First-principles data

CoNiSi2Ge2 (space group R-3m), 4 + 4 superlattice
functional: DFT-r2SCAN
formation energy per atom: -0.23 eV per atom

GdC (space group Fm-3m)
functional: PW91
maximum local spin moment: 7.197 μB

cubic barium zirconate (space group Pm$\bar{3}$m, cubic)
functional: DFT-PBE
remark: doubtful
hole effective mass (harmonic mean over directions): 1.266 m_0

AgCuPdSn (space group Pm, monoclinic)
functional: DFT-r2SCAN
DOS within ~0.4 eV of E$_{F}$: 0.317 states/eV per atom

GaPO4 (space group C2221)
functional: DFT (LDA)
remark: doubtful
hole effective mass (harmonic mean over directions): 3.284 m_0

HfZrTi$_{2}$N$_{2}$ (space group P2$_{1}$, monoclinic), 2:2 superlattice
functional: vdW-DF-cx
formation energy per atom: -1.55 eV per atom

Pd$_{4}$SnPbGe$_{2}$ (space group P2$_{1}$, monoclinic), 2:2 superlattice
functional: LAK
DOS within ~0.4 eV of E$_{F}$: 0.282 states/eV per atom

Cu$_{2}$In$_{5}$Sn (space group P4mm, tetragonal)
functional: WC
DOS within ~0.4 eV of E$_{F}$: 0.382 states/eV per atom

PdNiTe$_{4}$ (space group P2/m, monoclinic)
functional: DFT-PBEsol
DOS within ~0.4 eV of E$_{F}$: 0.508 states/eV per atom

WMo$_{2}$ (space group Fmmm, orthorhombic)
functional: DFT-PBEsol
formation energy per atom: 0.00 eV per atom

W2S3Te (space group P3m1)
functional: DFT-r2SCAN
remark: doubtful: it includes the strain energy of another functional's geometry
formation energy per atom: -0.64 eV per atom

FeNiSeTe (space group P3m1, trigonal), 1:1 superlattice
functional: DFT-r2SCAN
remark: doubtful
DOS within ~0.4 eV of E$_{F}$: 0.615 states/eV per atom
spin polarization near E$_{F}$: -30.20 %
maximum local spin moment: 2.994 μB

Si$_{6}$GeCSn$_{4}$ (space group Pc, monoclinic), 2:2 superlattice
functional: MACE-MPA-0 (machine-learned potential)
mean atomic volume: 22.4 Å^3/atom

Ga$_{3}$AlP$_{2}$As$_{2}$ (space group Cm, monoclinic)
functional: DFT-PBE
electron band mass: 0.10 m_0

ZrSSe, two-dimensional crystal
functional: DFT (LDA)
remark: doubtful
CBM depth below vacuum: 5.37 eV

Al2SbAs (space group P-4m2), 2 + 2 superlattice
functional: DFT (LDA)
mean atomic volume: 25.2 Å^3/atom